According to optB88-vdW, KEuGeS4 (P21) (remark: the same as without the splitting, since it is a metal in optB88-vdW) has a NAC-corrected ω_max at Γ of 387 cm^-1.
According to r2SCAN+D4, cubic BaF2 has a NAC-corrected ω_max at Γ of 343 cm^-1 and a LO(Γ) frequency of 343 cm^-1. When it is measured, the zone-centre LO phonon is 326 cm⁻¹ (fluorite, 298 K).
According to LDA, CdSiP2 (I-42d) has a NAC-corrected ω_max at Γ of 503 cm^-1.
According to r2SCAN+rVV10, harmonic, hexagonal CdSe has a NAC-corrected ω_max at Γ of 207 cm^-1. Experiment gives it a zone-centre LO phonon of 210 cm⁻¹ (bulk, Raman).
According to PBE+D3, VNdO4 (I4_1/amd, no. 141) has a NAC-corrected ω_max at Γ of 929 cm^-1.
According to AM05, NaCl-type YbS (remark: the same as without the splitting, since it is a metal in AM05) has a NAC-corrected ω_max at Γ of 237 cm^-1. As measured, it has a zone-centre LO phonon of 272 cm⁻¹ (IR).
At the PBE+D3 level, rutile MgF2 shows a NAC-corrected ω_max at Γ of 601 cm^-1.
According to vdW-DF-cx, stannite-type SnZnCu2Se4 (remark: the same as without the splitting, since it is a metal in vdW-DF-cx) has a NAC-corrected ω_max at Γ of 222 cm^-1.
At the revPBE level, zircon-type VLuO4 (I4_1/amd, no. 141) shows a NAC-corrected ω_max at Γ of 916 cm^-1.
According to HSE06+D3, Nb3KO8 (Cmcm, no. 63) has a NAC-corrected ω_max at Γ of 1045 cm^-1.
At the optB86b-vdW level, IrNa2O3 (C2/m, no. 12) (remark: the same as without the splitting, since it is a metal in optB86b-vdW) shows a NAC-corrected ω_max at Γ of 531 cm^-1.
According to LDA, anatase TiO2 (I4_1/amd, no. 141) has a NAC-corrected ω_max at Γ of 864 cm^-1.
According to r2SCAN+rVV10, ZrSiS (P4/nmm, no. 129) (remark: the same as without the splitting, since it is a metal in r²SCAN+rVV10) has a NAC-corrected ω_max at Γ of 348 cm^-1.
At the vdW-DF3-opt2 level, Ta4AlC3 (P63/mmc) (remark: the same as without the splitting, since it is a metal in vdW-DF3-opt2) shows a NAC-corrected ω_max at Γ of 715 cm^-1.
According to HSEsol, tetragonal Na3PS4 (P-421c) has a NAC-corrected ω_max at Γ of 585 cm^-1.
At the HSEsol level, B1 CaSe shows a NAC-corrected ω_max at Γ of 269 cm^-1 and a LO(Γ) frequency of 269 cm^-1. As measured, it has a zone-centre LO phonon of 220 cm⁻¹.
At the GGA-PBE level, Si-I shows a NAC-corrected ω_max at Γ of 503 cm^-1. Experiment gives it a zone-centre LO phonon of 15.53 THz (degenerate LO and TO at zone centre).
At the r2SCAN+D4 level, β-MnS (F-43m, no. 216) (remark: with HSE06's ε∞) shows a NAC-corrected ω_max at Γ of 354 cm^-1 and a LO(Γ) frequency of 354 cm^-1.
At the SCAN level, RuO2 (P42/mnm) (remark: the same as without the splitting, since it is a metal in SCAN) shows a NAC-corrected ω_max at Γ of 721 cm^-1.
According to PBE0, CuBa2TeO6 (C2/m, no. 12) has a NAC-corrected ω_max at Γ of 750 cm^-1.
At the revPBE+D3 level, Ti2InC (P63/mmc) (remark: the same as without the splitting, since it is a metal in revPBE+D3) shows a NAC-corrected ω_max at Γ of 662 cm^-1.
According to r2SCAN+rVV10, zinc-blende GaP (F-43m, no. 216) has a NAC-corrected ω_max at Γ of 400 cm^-1 and a LO(Γ) frequency of 400 cm^-1. In experiments on it, the zone-centre LO phonon is 403 cm⁻¹ (approximate, 430 nm particles with bulk-like spectrum, Raman scattering).
At the RPBE level, Ca12Al14O33 (I-4) shows a NAC-corrected ω_max at Γ of 873 cm^-1.
At the r2SCAN+rVV10 level, spinel ZnGa2O4 (Fd-3m) shows a NAC-corrected ω_max at Γ of 716 cm^-1.
According to r2SCAN+D3, AlB2-type MgB2 (P6/mmm) (remark: the same as without the splitting, since it is a metal in r²SCAN+D3) has a NAC-corrected ω_max at Γ of 716 cm^-1.
At the r2SCANh level, BiTeI (P3m1) shows a NAC-corrected ω_max at Γ of 155 cm^-1.
At the r2SCAN0 level, KPb2Cl5 (P21/c) (remark: it relaxed far from the starting structure) shows a NAC-corrected ω_max at Γ of 233 cm^-1.
At the BLYP level, rock-salt RbF (Fm-3m, no. 225) shows a NAC-corrected ω_max at Γ of 247 cm^-1 and a LO(Γ) frequency of 247 cm^-1. In the lab, it shows a zone-centre LO phonon of 286 cm⁻¹ (NaCl structure, 80 K, inelastic neutron scattering).
At the r2SCAN0 level, rock-salt RbBr shows a NAC-corrected ω_max at Γ of 126 cm^-1 and a LO(Γ) frequency of 126 cm^-1. As measured, it has a zone-centre LO phonon of 127 cm⁻¹ (infrared reflectivity oscillator fit).
According to optB88-vdW, magnetite (Fe3O4) (remark: the same as without the splitting, since it is a metal in optB88-vdW) has a NAC-corrected ω_max at Γ of 611 cm^-1.
At the RPBE level, delta-TiN (remark: the same as without the splitting, since it is a metal in RPBE) shows a NAC-corrected ω_max at Γ of 488 cm^-1.
According to r2SCAN+rVV10, monazite-type VLaO4 has a NAC-corrected ω_max at Γ of 949 cm^-1.